Ba2SrRuS6 (I4/m), at 3 GPa / DFT-HSE06 / maximum local spin moment 0.000 μB
SrRuTeO6 (P312), under biaxial strain of -2.25% in the (0001) plane / DFT (LDA) / maximum local spin moment 1.396 μB
AgFeSnSe4 (Imma) / DFT-r2SCAN / maximum local spin moment 1.325 μB
RbGdS2 (P6_3/mmc) / HLE17 / maximum local spin moment 6.588 μB
NbVSe4 (Pm) / DFT-r2SCAN / maximum local spin moment 1.414 μB
C30H16N9 (P-1), at a pressure of 1 GPa / HSE06+D3(BJ) / maximum local spin moment 0.093 μB
NpNi2 (R-3m), +0.5% uniaxial deformation along [0001] / DFT-PBEsol (remark: doubtful: the result may have an error that comes from the set-up or the analysis) / maximum local spin moment 2.973 μB
Fe3PtSi4 (R3) / DFT-HSE06 / maximum local spin moment 0.981 μB
Rb2UBr6 (Fm-3m), +4.5% biaxial strain in the (001) plane / v2-sregTM / maximum local spin moment 2.096 μB
Cr2GeN (P63/mmc), on the lattice of Ti2GeN / DFT-HSE06 / maximum local spin moment 3.090 μB
BaIrPtO6 (P312), +1% biaxial strain in the (0001) plane, other dimensions held / r²SCAN+rVV10 / maximum local spin moment 1.374 μB
CdVF6 (Fm-3m), (001)-layered antiferromagnetic order / DFT-HSE06 / maximum local spin moment 0.842 μB
μ-Nb6Co7, +1% uniaxial deformation along [0001] / DFT-PBEsol (remark: doubtful) / maximum local spin moment 0.233 μB
antifluorite K2ReCl6 (Fm-3m), -1.5% uniaxial strain along [001] / DFT-r2SCAN (remark: not the ground state) / maximum local spin moment 2.486 μB / strain-induced change in total energy 0.439 meV per atom / tension-positive uniaxial stress -0.279 GPa [lab value: unstrained K2ReCl6 (Fm-3m): ordered moment = 2.6 μB (for Re, neutron diffraction)]
PbMoF6 (P312), -3% uniaxial strain along [0001] / DFT-PBEsol / maximum local spin moment 1.649 μB / strain-induced change in total energy 1.001 meV per atom / tension-positive uniaxial stress -0.752 GPa
BaCu3O4 (Cmmm), +0.75% uniaxial strain along [001] / DFT-r2SCAN (remark: doubtful) / maximum local spin moment 0.526 μB / strain-induced change in total energy 0.063 meV per atom
PtNiPb2O6 (R3) / DFT-HSE06 / maximum local spin moment 1.719 μB
FeBi2F8 (C2/m), under biaxial strain of +1.5% in the (001) plane, other dimensions fixed / r²SCAN+rVV10 / maximum local spin moment 3.530 μB / strain-induced change in total energy 3.535 meV per atom / half-trace of the in-plane stress tensor (compression negative) 2.576 GPa
Na2AuCoO4 (Pm), at 4 GPa / DFT-PBEsol / maximum local spin moment 1.474 μB
ScV2O6 (C2/m) / DFT-r2SCAN / maximum local spin moment 0.531 μB
FeGa2S4 (iron thiogallate) (P-3m1), FM ordering / r²SCAN+rVV10 / maximum local spin moment 3.507 μB
CrTaNbN3 (P3m1) / DFT-HSE06 / maximum local spin moment 2.559 μB
C14H24N2NiO15P4 (C2/c) / DFT-r2SCAN / maximum local spin moment 1.685 μB
hexagonal gadolinium oxide / PBEsol+SOC / maximum local spin moment 6.736 μB / maximum absolute m_orb over all atomic sites 0.016 μB
Mg2MoInO6 (R3), +1% biaxial strain in the (0001) plane / DFT (LDA) / maximum local spin moment 0.689 μB
CuFe2IO6 (R3) / DFT-HSE06 (remark: not the ground state) / maximum local spin moment 4.178 μB
C14H8Fe2N6O4S4 (P-1), at 8 GPa / SCAN / maximum local spin moment 2.618 μB
MgCo2 (Fd-3m), UUDD spin arrangement / DFT-PBEsol / maximum local spin moment 0.487 μB
Zr2FePd (P4/mmm), spins 120° spiral / WC (remark: doubtful) / maximum local spin moment 0.919 μB / energy difference E − E(ferromagnetic start) 98.12 meV per Fe atom
Cs3FeO4 (I4/mmm) / LAK / maximum local spin moment 3.108 μB
NpCl3 (P63/m) / WC+SOC / maximum local spin moment 3.415 μB
Cr2O3 (chromia) (Immm), 120-degree spiral spin configuration / HISS / maximum local spin moment 2.439 μB / magnetic energy difference ΔE vs. the FM-start calculation -20.87 meV per Cr atom [lab value: Cr2O3 (corundum, R-3c): ordered moment = 2.76 μB (for Cr, extrapolated to 0 K)]